First-principles data

We ran transition-state theory on r2SCAN+rVV10 on the reaction Hf-N + H2O → Hf-OH + H-N of one molecule with one Hf-N bond in amorphous Hf2Si2O5N2 (at one 2.08 Å bond picked for a low transition state and for a low product, with the attacked Hf bonded to 3 N and 2 O, and the leaving N to 1 Si and 2 Hf at angles of 97° and 117° to the bond) (remark: not checked against measurements; a learned potential made the glass; other bonds change too; the search is unsure in glasses with a metal; includes the molecule's move from another atom, where it may react more easily; the attacked bond doesn't fully break; no tunnelling or back reaction) and found that its base-10 logarithm of the unimolecular rate constant in s⁻¹ for reaction of the pre-reactive complex at 400 °C is 12.7 and its base-10 logarithm of the unimolecular rate constant in s⁻¹ for reaction of the pre-reactive complex at 900 °C is 12.9.